Calculated properties

Q: What does ωB97M-V//ωB97X-D3(BJ) give for the gas-phase dissociation WCl5(SMe2)⁻ → WCl4(SMe2)⁻ + Cl (remark: not checked against measurements; far from the other functionals)?
A: The energy of dissociation at 0 K is 3.75 eV.

Task: estimate the ωB97M-V//ωB97X-D3(BJ) result for removal of one neutral chlorine atom from ScCl₂⁺ in vacuum to leave ScCl⁺ (remark: not checked against measurements).
Answer: energy of dissociation at 0 K 4.27 eV

Task: estimate the ωB97M-V//ωB97X-D3(BJ) result for loss of CO from gas-phase Pt(CO)₂(PF₃)⁺ to form Pt(CO)(PF₃)⁺ (remark: not checked against measurements; far from the other functionals).
Answer: energy of dissociation at 0 K 1.22 eV

Task: estimate the ωB97M-V//ωB97X-D3(BJ) result for removal of one neutral bromine atom from POBr⁺ in vacuum to leave PO⁺ (remark: not checked against measurements).
Answer: energy of dissociation at 0 K 0.67 eV